Simulation summary

r2SCAN gives the (100) face of orthorhombic SnInCu₂ in Pmmn (8.1 Å film) a mean nearest-neighbour distance of 2.571 Å, a geometric slab thickness excluding atomic radii of 6.284 Å and a minimum atomic pair distance r_min of 2.470 Å. PBEsol gives a (11-20) film of IrCu3Al6 (about 8 Å thick, with Ga for the outermost Al) a mean nearest-neighbour distance of 2.452 Å, a distance between the outermost atomic planes of 6.538 Å and a nearest-neighbor distance between a substituted site and the rest of the film of 2.445 Å. r2SCAN predicts that the (001) face of monoclinic PtY₂Si in P2₁/m (21.9 Å film) has a mean nearest-neighbour distance of 2.788 Å, a geometric slab thickness excluding atomic radii of 20.62 Å and a minimum atomic pair distance r_min of 2.643 Å. r2SCAN gives the (001) face of orthorhombic Sn₂RhCa in Cmcm (11.2 Å film) a mean nearest-neighbour distance of 2.746 Å, a geometric slab thickness excluding atomic radii of 10.37 Å and a minimum atomic pair distance r_min of 2.640 Å. PBEsol predicts that the (100) face of tetragonal RhMnCaP₂ in I4̄m2 (7.9 Å film) (remark: doubtful) has a mean nearest-neighbour distance of 2.409 Å, a geometric slab thickness excluding atomic radii of 6.107 Å and a minimum atomic pair distance r_min of 2.231 Å. r2SCAN predicts that the (110) face of monoclinic Sn₃In₈ in C2/m (8.7 Å film) has a mean nearest-neighbour distance of 3.114 Å, a geometric slab thickness excluding atomic radii of 7.739 Å and a minimum atomic pair distance r_min of 3.040 Å. PBEsol gives a slab model of the (101̄0) surface of AlYMg (about 9 Å thick, with La for the outermost Y) a mean nearest-neighbour distance of 2.964 Å, a distance between the outermost atomic planes of 7.774 Å and a nearest-neighbor distance between a substituted site and the rest of the film of 3.060 Å. PBEsol predicts that a (10-10) film of Y3PtIn3Sn2 (about 13 Å thick (on the ordered crystal's own axes), with Pb for the outermost Sn) has a mean nearest-neighbour distance of 2.883 Å, a distance between the outermost atomic planes of 11.38 Å and a nearest-neighbor distance between a substituted site and the rest of the film of 3.043 Å. r2SCAN predicts that the (010) surface of InPd4Sb3 in Imm2 (11.2 Å film) has a mean nearest-neighbour distance of 2.677 Å, a geometric slab thickness excluding atomic radii of 11.09 Å and a minimum atomic pair distance r_min of 2.595 Å. r2SCAN gives the (001) face of monoclinic Pd₄PtTa₂ in C2/m (12.6 Å film) a mean nearest-neighbour distance of 2.693 Å, a geometric slab thickness excluding atomic radii of 11.68 Å and a minimum atomic pair distance r_min of 2.653 Å. r2SCAN predicts that the (110) face of monoclinic SnPb₅S₆ in P2/m (7.2 Å film) has a mean nearest-neighbour distance of 2.690 Å, a geometric slab thickness excluding atomic radii of 6.274 Å and a minimum atomic pair distance r_min of 2.553 Å. PBEsol gives a slab model of the (100) surface of Ag₃Pd (about 12 Å thick ({0001} on the underlying hexagonal axes), with Li for the outermost Ag) a mean nearest-neighbour distance of 2.686 Å, a distance between the outermost atomic planes of 9.007 Å and a nearest-neighbor distance between a substituted site and the rest of the film of 2.640 Å. PBEsol gives a (110) film of Ti6C5 (about 9 Å thick, with Nb for the outermost Ti) a mean nearest-neighbour distance of 2.030 Å, a distance between the outermost atomic planes of 7.792 Å and a nearest-neighbor distance between a substituted site and the rest of the film of 1.972 Å. HSE06 gives the (010) face of orthorhombic K₂CsBr₃ in Immm (10.3 Å film) a mean nearest-neighbour distance of 3.384 Å, a geometric slab thickness excluding atomic radii of 7.146 Å and a minimum atomic pair distance r_min of 3.330 Å. r2SCAN predicts that the (101̄1) face of rhombohedral Y₄SeS₂ in R3̄m (6.6 Å film) has a mean nearest-neighbour distance of 2.693 Å, a geometric slab thickness excluding atomic radii of 6.400 Å and a minimum atomic pair distance r_min of 2.623 Å. HSE06 gives the (001) face of orthorhombic ordered Mg₀.₅Zn₀.₅S in Pnma (6.9 Å film) a mean nearest-neighbour distance of 2.308 Å, a geometric slab thickness excluding atomic radii of 5.343 Å and a minimum atomic pair distance r_min of 2.241 Å. r2SCAN gives the (100) surface of ZrTiGeSi3 in C2 (6.5 Å film) a mean nearest-neighbour distance of 2.534 Å, a geometric slab thickness excluding atomic radii of 4.746 Å and a minimum atomic pair distance r_min of 2.417 Å. r2SCAN predicts that the (101̄0) face of trigonal NbHg₂F₆ in P3̄1m (8.7 Å film) has a mean nearest-neighbour distance of 2.098 Å, a geometric slab thickness excluding atomic radii of 7.189 Å and a minimum atomic pair distance r_min of 1.900 Å. r2SCAN gives the (010) face of monoclinic Ni₃PdCo₂ in C2/m (11.4 Å film) a mean nearest-neighbour distance of 2.459 Å, a geometric slab thickness excluding atomic radii of 10.05 Å and a minimum atomic pair distance r_min of 2.423 Å. r2SCAN gives the (101̄0) face of hexagonal GaCo₃Sc₂ in P6₃/mmc (8.6 Å film) a mean nearest-neighbour distance of 2.501 Å, a geometric slab thickness excluding atomic radii of 7.192 Å and a minimum atomic pair distance r_min of 2.236 Å. PBEsol gives a slab model of the (110) surface of CoIr₂ (about 9 Å thick ({100} on the underlying cubic axes), with Rh for the outermost Co) a mean nearest-neighbour distance of 2.569 Å, a distance between the outermost atomic planes of 7.546 Å and a nearest-neighbor distance between a substituted site and the rest of the film of 2.579 Å. r2SCAN predicts that the (001) surface of Zr2O in P42/mnm (6.5 Å film) has a mean nearest-neighbour distance of 2.137 Å, a geometric slab thickness excluding atomic radii of 4.921 Å and a minimum atomic pair distance r_min of 2.054 Å. r2SCAN predicts that the (010) face of monoclinic Al₃CoTi₄ in Cm (4.5 Å film) has a mean nearest-neighbour distance of 2.545 Å, a geometric slab thickness excluding atomic radii of 3.684 Å and a minimum atomic pair distance r_min of 2.379 Å. HSE06 gives the (010) face of orthorhombic ordered Sc₀.₆Ga₀.₂Al₀.₂N in Imm2 (6.6 Å film) a mean nearest-neighbour distance of 2.120 Å, a geometric slab thickness excluding atomic radii of 4.462 Å and a minimum atomic pair distance r_min of 2.052 Å. PBEsol predicts that the (100) face of tetragonal Cu₂USi₂ in I4/mmm (5.8 Å film) has a mean nearest-neighbour distance of 2.454 Å, a geometric slab thickness excluding atomic radii of 4.031 Å and a minimum atomic pair distance r_min of 2.321 Å. HSE06 predicts that the (100) face of orthorhombic ordered Mg₀.₅Hg₀.₅Se in Pna2₁ (14.8 Å film) has a mean nearest-neighbour distance of 2.560 Å, a geometric slab thickness excluding atomic radii of 12.91 Å and a minimum atomic pair distance r_min of 2.470 Å. PBEsol predicts that the (112̄0) face of hexagonal Ni₅Co in P6̄m2 (4.9 Å film) has a mean nearest-neighbour distance of 2.369 Å, a geometric slab thickness excluding atomic radii of 3.502 Å and a minimum atomic pair distance r_min of 2.342 Å. r2SCAN predicts that the (101̄0) face of rhombohedral GaRu₃Sc₄ in R3̄m (3.9 Å film) has a mean nearest-neighbour distance of 2.473 Å, a geometric slab thickness excluding atomic radii of 3.591 Å and a minimum atomic pair distance r_min of 2.246 Å. r2SCAN predicts that the (001) face of orthorhombic Al₂CuPd₆ in Fmmm (12.1 Å film) has a mean nearest-neighbour distance of 2.533 Å, a geometric slab thickness excluding atomic radii of 10.12 Å and a minimum atomic pair distance r_min of 2.523 Å. r2SCAN gives the (001) face of orthorhombic Ru₆Ti₅Sb in Immm (19.6 Å film) a mean nearest-neighbour distance of 2.613 Å, a geometric slab thickness excluding atomic radii of 17.69 Å and a minimum atomic pair distance r_min of 2.481 Å. r2SCAN gives the (110) face of cubic AlCuRhHf in F4̄3m (6.6 Å film) a mean nearest-neighbour distance of 2.607 Å, a geometric slab thickness excluding atomic radii of 4.497 Å and a minimum atomic pair distance r_min of 2.561 Å. r2SCAN gives the (112̄0) face of hexagonal PtRhLa₂P₂ in P6̄m2 (4.1 Å film) a mean nearest-neighbour distance of 2.501 Å, a geometric slab thickness excluding atomic radii of 2.446 Å and a minimum atomic pair distance r_min of 2.263 Å.